Computed values

formula	space group	case	theory	remark	result
O$_4$TiV	#65	-	PBEsol	doubtful: it includes the strain energy of another functional's geometry	formation enthalpy -2.7 eV atom⁻¹
CrO$_8$Ta$_2$Ti	#44	-	PBE	-	magnetic moment 0.3 μB/atom
Hf$_2$N$_6$NbTa$_3$	#187	-	SevenNet-l3i5 (machine-learned potential)	-	B$_0$ 295 GPa
Ge$_5$N$_8$Si	#82	+1.5% biaxial strain in the (001) plane	PBE	-	strain component in the direction normal to (001) -1.601 %